Calculated properties

## gaseous Y(OH)(OiPr)2, name: hydroxodiisopropoxoyttrium
ωB97M-V//ωB97X-D3(BJ) results
remark: not checked against measurements
IP_vert: 9.28 eV
adiabatic ionization energy: 8.53 eV
vertical electron affinity: 0.09 eV
AEA: 0.33 eV
first VDE of the corresponding monoanion: 0.55 eV

## gaseous SnCl2(OMe2), name: dichloro(dimethyl ether)tin
CCSD(T)//ωB97X-D3(BJ) results
remark: not checked against measurements
IP_vert: 9.34 eV
adiabatic ionization energy: 8.78 eV
adiabatic electron affinity (anion is a weakly bound complex of fragments): 1.07 eV
VDE (fragmented anion, loosely held together): 1.93 eV

## gaseous Se(tBu)2, name: bis(tert-butyl)selenium
r²SCAN-D4//ωB97X-D3(BJ) results
remark: this method's mean absolute error is over its lab check's limit
IP_vert: 7.65 eV

## gaseous BMe2(Me-amd), name: (N,N'-dimethylacetamidinato)dimethylborane
PBE0-D3(BJ)//ωB97X-D3(BJ) results
remark: not checked against measurements
IP_vert: 7.87 eV
adiabatic ionization energy: 7.52 eV

## gaseous Co(EtCp)F, name: (ethylcyclopentadienyl)fluorocobalt
PBE0-D3(BJ)//ωB97X-D3(BJ) results
remark: not checked against measurements
IP_vert: 8.30 eV
vertical electron affinity: 1.01 eV
AEA: 1.14 eV
first VDE of the corresponding monoanion: 1.19 eV

## gaseous Cu(acac)(C2Me2), name: (acetylacetonato)(2-butyne)copper
PBE0-D3(BJ)//ωB97X-D3(BJ) results
remark: not checked against measurements
IP_vert: 7.65 eV

## gaseous SiCl2(OSiMe3), name: dichloro(trimethylsiloxo)silicon
CCSD(T)//ωB97X-D3(BJ) results
remark: not checked against measurements
IP_vert: 8.62 eV
adiabatic ionization energy: 6.95 eV
vertical electron affinity: 1.44 eV
AEA: 2.56 eV
first VDE of the corresponding monoanion: 3.58 eV

## gaseous VHEt3, name: triethylhydridovanadium
B2GP-PLYP-D3(BJ)//ωB97X-D3(BJ) results
remark: not checked against measurements
IP_vert: 6.89 eV
adiabatic ionization energy (AIE) including structural rearrangement of the cation: 5.68 eV
vertical electron affinity: 0.85 eV
AEA: 1.46 eV

## gaseous V(NMe2)2, name: bis(dimethylamido)vanadium
CCSD(T)//ωB97X-D3(BJ) results
remark: not checked against measurements; spin-contaminated
IP_vert: 6.47 eV

## gaseous Mn(CF3)(CO)5, name: pentacarbonyl(trifluoromethyl)manganese
B2GP-PLYP-D3(BJ)//ωB97X-D3(BJ) results
remark: not checked against measurements; the double hybrid and the other functionals disagree
IP_vert: 10.08 eV
adiabatic ionization energy: 9.96 eV

## gaseous ReO2F3, name: trifluorodioxorhenium
CCSD(T)//ωB97X-D3(BJ) results
remark: not checked against measurements
IP_vert: 13.68 eV
adiabatic ionization energy: 13.04 eV
vertical electron affinity: 2.43 eV
AEA: 3.07 eV
first VDE of the corresponding monoanion: 3.52 eV

## gaseous HfCl4(NCMe), name: (acetonitrile)tetrachlorohafnium
CCSD(T)//ωB97X-D3(BJ) results
remark: not checked against measurements
IP_vert: 10.86 eV
adiabatic ionization energy: 9.78 eV
vertical electron affinity: 0.17 eV
vertical photodetachment energy of the anion in its rearranged form: 3.47 eV